Simulation summary

## wolframite-type TaGaO4, Ca(Ga), substitution level 1/4
r2SCAN meta-GGA results
substitution energy: -0.04 eV

## hexagonal ScYCSe (P63mc)
DFT (PBEsol) results
volume: 17.7 Å³ per atom